Simulation summary

Formula & Space group & System & Method & Remark & Result \\
\hline
V4SbSe8 & F-43m & - & GGA-PBEsol & - & E_f -0.6 eV/atom \\
Sr2MgPt2Sn3 & Cm & (010) surface, 8.8 Å film & GGA-PBEsol & - & density of states within about 0.2 eV of the Fermi energy 0.430 states/eV per atom \\
BaCuSn & C2/m & (110) surface, film thickness 16.6 Å & GGA-PBEsol & - & E_vac − E_F 2.6 eV \\
Hf2Mn3Fe & P63/mmc & (10-10) surface, film thickness 8.3 Å & GGA-PBEsol & - & E_vac − E_F 3.8 eV \\
Sc4AsSb2Bi & P2/m & neutral Bi antisite on the Sc site (next to 1 As, 2 Bi and 3 Sb), 32-atom cell, chemical potentials of the pure elements & HSE & doubtful: it includes the strain energy of another functional's geometry & formation enthalpy 3.6 eV \\
Ir2Pt & Cmcm & (010) surface, 11.6 Å film & vdW-DF & - & E_vac − E_F 5.6 eV \\
HfZrN2 & Pmmn & - & GGA-PBEsol & - & Debye temperature (elastic) 573.5 K \\
Mg6AgAl & I4/mmm & (100) surface, film thickness 8.9 Å & SG4 & - & E_vac − E_F 3.7 eV \\
TaSe2 (tantalum diselenide) & Cmcm & - & LDA & - & density of states within about 0.4 eV of the Fermi energy 0.676 states/eV per atom \\
Ta3FeIr4 & Cmmm & - & GGA-PBEsol & - & density of states within about 0.4 eV of the Fermi energy 0.707 states/eV per atom; spin polarisation in the vicinity of the Fermi level -0.85 %; highest spin moment of any atom 1.122 μ_B \\
TiSn4S5Se5 & P3m1 & Br incorporated on the Se sublattice (site 3 of 5), 1-in-15 replacement & r²SCAN & doubtful & net spin magnetic moment per cell 0.479 μ_B; highest spin moment of any atom 0.070 μ_B \\
CrRh2 & Cmcm & (010) surface, film thickness 13.7 Å & SevenNet-0 (machine-learned potential) & - & E_surf 2.2 J/m2 \\
Ru5Pt2 & Immm & (010) surface, 9.5 Å film & GGA-PBEsol & - & E_vac − E_F 5.2 eV \\
BaMg2Si2 & I4/mmm & (100) surface, film thickness 11.5 Å & HSE & - & computed band gap E_g 0.0 eV \\
Pt3Pd2Zn4 & P-3m1 & (0001) surface, film thickness 8.0 Å & r²SCAN & doubtful & density of states within about 0.2 eV of the Fermi energy 0.257 states/eV per atom \\
Ag8Sb & I4/mmm & (110) surface, 12.3 Å film & HSEsol & doubtful: it includes the strain energy of another functional's geometry & E_surf 1.1 J/m2 \\
K2HfH6 & P-62m & Rb substituting for K, 16.7% Rb & DD-PBE0 & - & computed width of the largest electronic gap close to E_F 5.815 eV; computed occupied-unoccupied gap 5.815 eV \\
GeSi3C3Sn & Amm2 & (010) surface, film thickness 10.3 Å & optPBE-vdW & - & E_vac − E_F 5.0 eV \\
CdMn2Br6 & P-31m & isolated sheet, 2-layer & r2SCAN+rVV10 & - & magnetic moment 1.1 μB per atom \\
LaAl2Si2 & I4/mmm & - & HISS & - & density of states within about 0.4 eV of the Fermi energy 0.396 states/eV per atom \\
MnRu2As & Fm-3m & (110) surface, film thickness 8.4 Å & r²SCAN & - & E_surf 1.5 J/m2 \\
Y3Au4Si4 & Immm & neutral Si-on-Au antisite (4-fold site), 33-atom cell & BEEF-vdW & - & density of states within about 0.4 eV of the Fermi energy 0.353 states/eV per atom \\
two-layer pseudowollastonite (calcium metasilicate) & C2/c & Zn incorporated on the Si sublattice (site 2 of 2), 1-in-6 replacement & HSE & - & lattice constant a 12.15 Å; b 7.159 Å; cell parameter along the c axis 10.39 Å; mean dopant-site bond length (CN = 4) 1.923 Å; ΔV_atom/V_atom 4.363 % \\
NaCl-type indium monotelluride & - & Sc incorporated on the In sublattice, 1-in-16 replacement & r²SCAN & - & density of states within about 0.4 eV of the Fermi energy 0.422 states/eV per atom \\
Ca10LiIn & P-1 & - & HSE & doubtful & density of states within about 0.4 eV of the Fermi energy 0.806 states/eV per atom \\
ZrWC2 & P3 & vanadium incorporated on the Zr sublattice (6-fold site), 1-in-9 replacement & GGA-PBEsol & - & density of states within about 0.4 eV of the Fermi energy 0.426 states/eV per atom \\
ordered Ga0.6Al0.4As0.4P0.6 & F222 & - & r²SCAN & - & effective mass of electrons 0.34 m_0 \\
MnCo3Ga4 & P4/mmm & (110) surface, film thickness 7.9 Å & GGA-PBEsol & - & computed band gap E_g 0.0 eV \\
Sc2Ir2O7 & Fd-3m & Bi incorporated on the Ir sublattice, 1-in-8 replacement & r2SCAN+rVV10 & doubtful: it includes the strain energy of another functional's geometry & ΔE_sub 0.1 eV \\
CuAl3 & I4/mmm & Hg incorporated on the Al sublattice (site 1 of 2), 1-in-24 replacement & GGA-PBEsol & - & ΔE_sub 0.3 eV \\
Fe5Ni6Ge & - & film, in (001) orientation,, film thickness ~10 Å, plane indexed on the ordered lattice, Co replacing the outermost Fe atoms & LDA & - & computed band gap E_g 0.0 eV \\
Ti2PdS6 & P-1 & isolated sheet, 2-layer & HSE06+D3 & - & computed lowest direct bandgap 1.372 eV \\